Task: estimate the r2SCAN+rVV10 result for the reaction CoCp(CO)2 → Co(C5H5)(CO)* + CO (CoCp(CO)2 = dicarbonyl(cyclopentadienyl)cobalt) on amorphous Al<sub>2</sub>O<sub>3</sub> with 7.2 OH per 100 Å² of surface (1.11 nm² supercell) (remark: this method missed its lab check on barriers; one patch of a glass that a learned potential made; the slab has a lower form).
Answer: transition-state energy referenced to the reactants at infinite separation 0.69 eV

Task: estimate the transition-state theory on optB88-vdW//r2SCAN+rVV10 result for (tert-butylimido)tris(dimethylamido)tantalum adsorbed on amorphous SiO<sub>2</sub> with 4.1 OH per 100 Å² of surface (1.45 nm² supercell) (remark: not checked against measurements; one patch of a glass that a learned potential made; the slab has a lower form).
Answer: Arrhenius desorption activation energy of the intact molecule at 250 °C 1.64 eV, log10[k<sub>des</sub>,mol (s⁻¹)] at 150 °C 0.7, log10[k<sub>des</sub>,mol (s⁻¹)] at 250 °C 4.4, log10[k<sub>des</sub>,mol (s⁻¹)] at 350 °C 6.9 and log10[k<sub>des</sub>,mol (s⁻¹)] at 450 °C 8.7

Q: What does rev-vdW-DF2 give for atomic O on the Si-terminated MnP-type RhSi(011) surface (axes b < a < c, 1.3 O atoms/nm², most stable site) (remark: this method missed its lab check on pure metals)?
A: The energy of adsorption per O atom from H<sub>2</sub>O gas with release of H<sub>2</sub> gas (negative for an exothermic process) is 0.11 eV.

Task: estimate the r2SCAN+rVV10//rev-vdW-DF2 result for the reaction SiClCH3* → SiCH3* + Cl* on Si-terminated NiSi2(111) (remark: not checked against measurements).
Answer: ΔE of reaction with adsorbates at infinite separation -0.33 eV

Task: estimate the LDA on rescaled PBEsol geometries result for the (557) facet of elemental silver [Fm-3m] (non-reconstructed, misoriented from the (111) plane) (remark: not checked against measurements).
Answer: surface energy σ 1.3 J/m²
Measurements on Ag (Fm-3m) find a mean surface energy of 1.14 J/m².

Q: What does optB88-vdW//rev-vdW-DF2 give for NH overlayer on CoSi<sub>2</sub>(110) with both Co and Si exposed (surface cell area 1.21 nm²) (remark: not checked against measurements; the surface itself rearranges; the thin slab's top layer has slid)?
A: The average formation energy per adsorbate at a coverage of 15.7 nm⁻², relative to gas-phase NH<sub>3</sub> and H<sub>2</sub> is -0.18 eV.

Task: estimate the HSE06-D3(BJ)//r2SCAN+rVV10 result for the reaction [C7H5O2]* + Ru(EtCp)2 → EtCp* + [C7H5O2]Ru(EtCp) (Ru(EtCp)2 = bis(ethylcyclopentadienyl)ruthenium) at a full inhibitor layer of benzoic acid (bound by PhCOOH + NH2* → C7H5O2* + NH3; 4.3 per nm²), less one molecule per cell, on amorphous Si<sub>3</sub>N<sub>4</sub> with 4.3 NH<sub>2</sub> and 4.3 NH per 100 Å² of surface (1.16 nm² supercell) (remark: not checked against measurements; from a constrained structure, not a true saddle; its edge-sharing tetrahedra may be unusually reactive; one patch of a glass that a learned potential made; the slab has a lower form).
Answer: transition-state energy referenced to the reactants at infinite separation 6.46 eV and reaction barrier from the adsorbed state 7.30 eV

Task: estimate the r2SCAN result for gadolinium-doped HfO<sub>2</sub> in the polar Pca2_1 phase, Gd on 6.25% of cation sites with compensating V_O on 1.56% of O sites (stress-free, single Hf<sub>30</sub>Gd<sub>2</sub>O<sub>63</sub> special quasirandom structure, collective polarization reversal through the Pbcm intermediate with oxygen crossing the cation planes) (remark: the same calculation in r2SCAN+rVV10 missed its lab check; real films switch at far lower fields).
Answer: intrinsic coercive field from the maximum slope of the switching path, forward 19.1 MV/cm and backward-switching intrinsic E<sub>c</sub>, from the steepest gradient of the energy–polarization path 19.0 MV/cm

Task: estimate the B2GP-PLYP-D3(BJ)//ωB97X-D3(BJ) result for the gas-phase dissociative ionization e⁻ + ZnH(NMe2) → ZnH + NMe2⁺ + 2 e⁻ (remark: not checked against measurements; a ground state's spin is unsure; the ion is taken intact, though it has a lower isomer).
Answer: 0 K thermochemical limit for the reaction 11.82 eV

Q: What does rev-vdW-DF2 give for an adlayer of iPr-dad on Co/Si-terminated CoSi(100) (1.56 nm² cell, iPr-dad: 1,4-diisopropyl-1,4-diazabutadiene) (remark: not checked against measurements; a forced packing, past saturation)?
A: The integral adsorption energy per adsorbate at 3.2 nm⁻² (negative if bound) is -0.50 eV.

Q: What does rev-vdW-DF2 give for CH3CH2CH2CH3 adsorbed on W(110) (remark: this method missed its lab check)?
A: The adsorbate binding energy (negative = attractive) is -0.48 eV and the formation energy relative to CH<sub>4</sub>(g) and H<sub>2</sub>(g) is 1.47 eV.

Task: estimate the ωB97M-V/SMD//B3LYP-D4 result for the third transition state in the aqueous cleavage of the Si-O bond of SiF3-OAs(OH)2 (a cluster model of arsenic-doped oxide) by HF with H3O⁺ (3 further explicit waters, etchant at 1 mol/L, its parts already together, associative path; at this point: Si-O forms).
Answer: WBI of the Si–O bond to the leaving group 0.54, IAO charge on the central Si atom 2.05 e, IAO charge on the leaving O -0.77 e and Wiberg index of the developing Si···O bond 0.05

Task: estimate the r2SCAN result for an O atom (bonded to 1 In, 1 Ga and 1 Zn; 3.20 Å from the defect) at interstitial H (charge -1; as H on metal; nearest metals Zn at 1.7 Å, In at 1.9 Å, Zn at 2.9 Å, In at 2.9 Å and In at 3.4 Å) in InGaZnO<sub>4</sub> (amorphous, low density, 5.53 g/cm³) (remark: not checked against measurements; a learned potential made the glass; usually not the lowest form at this charge; without the cell's charged background, about 0.2 eV higher per unit of positive charge; with the core hole its sign may differ).
Answer: initial-state chemical shift of the O 1s binding energy from its mean in the defect-free film -0.13 eV and defect-induced initial-state shift in the O 1s binding energy of the same atom -0.11 eV

Q: What does ωB97M-V/C-PCM//B3LYP-D4 give for Si-Si scission by HF(aq) (Si model cluster: Si(SiH<sub>3</sub>)(OH)<sub>2</sub>-SiH<sub>3</sub>) (extra explicit waters: 3, etchant: 1 M, mechanism: associative) (remark: this method missed its lab check)?
A: The overall free-energy barrier ΔG‡ (25 °C, largest climb from the reactants or any earlier minimum) is 81.0 kJ/mol and the per-bond log10 TST rate (rate in s⁻¹) for 1 M etchant at T = 25 °C is -1.4.

Q: What does LDA give for monoclinic (P21/c) ZrO2 with Lu on 12.5% of the cation sites and Nb on 12.5% of the cation sites (stress-free, one quasi-random Zr24Lu4Nb4O64 cell) (remark: not checked against measurements)?
A: The energy relative to the polar orthorhombic Pca2_1 phase is -30.0 meV per formula unit.

Q: What does r2SCAN ΔSCF on r2SCAN+rVV10 geometries give for a Cl atom (in Cl3MoO; bonded to Mo, and to Hf of the surface; Cl-Mo 2.47 Å, Cl-surface Hf 2.70 Å; one of 2 alike) of the adsorbed product of the step O-H* + MoOCl4 → O-MoOCl3* + HCl on hydroxylated monoclinic HfO2(-111), with 2.3 terminal OH and 2.3 bridging OH per nm² (coverage 0.76 per nm²) (remark: not checked against measurements; the product may have lower forms)?
A: The Cl 2p3/2 core-level shift with respect to Mo-bound Cl in gaseous MoOCl<sub>4</sub> is -1.81 eV, the Cl 2p3/2 BE shift, initial-state part (reference: Cl bonded to Mo in gas-phase MoOCl<sub>4</sub>) is -0.89 eV and the final-state component ΔE<sub>final</sub> of the Cl 2p3/2 shift from Cl bonded to Mo in MoOCl<sub>4</sub> gas is -0.92 eV.